Simulation summary

compound, space group, case, functional, result
HfRuRhGa, "F-43m, No. 216", "biaxial ε_∥ = +1.5%, (001) plane", HSE06, wavenumber of the lowest-lying optical phonon at the Brillouin zone centre (negative if imaginary) 167.0 cm-1
In2Ga2PAs3, "P3m1, No. 156", uniaxial strain ∥ [0001]: +2.4%, PET-OMAD-S (machine-learned potential), wavenumber of the lowest-lying optical phonon at the Brillouin zone centre (negative if imaginary) 36.51 cm-1
C49 HfSi2, Cmcm, -, PET-OMat-S (machine-learned potential), wavenumber of the lowest-lying optical phonon at the Brillouin zone centre (negative if imaginary) 103.7 cm-1
SiGe, P3m1, +4.5% biaxial strain in the (0001) plane, r2SCAN, wavenumber of the lowest-lying optical phonon at the Brillouin zone centre (negative if imaginary) 61.02 cm-1
NaSrP, "F-43m, No. 216", -, PBEsol, "wavenumber of the lowest-lying optical phonon at the Brillouin zone centre (negative if imaginary) 164.9 cm-1; orientationally averaged electronic relative permittivity ε_r,∞ 6.103; κ_l,avg (300 K) 5.095 W/m·K; average κ_L at 300 K (isotopically pure) 5.104 W/m·K; mean long-wavelength refractive index 2.470; refractive index difference n_e − n_o 0.000"
Sc3ZnGa2, "P4/mmm, No. 123", -, PET-OMAD-S (machine-learned potential), wavenumber of the lowest-lying optical phonon at the Brillouin zone centre (negative if imaginary) 109.3 cm-1
bismuth thiobromide (BiSBr), "P3m1, No. 156", -, vdW-DF3-opt1, wavenumber of the lowest-lying optical phonon at the Brillouin zone centre (negative if imaginary) 77.58 cm-1
CdHgTe2, "I-42d, No. 122", -, PET-OMAD-S (machine-learned potential), wavenumber of the lowest-lying optical phonon at the Brillouin zone centre (negative if imaginary) 15.23 cm-1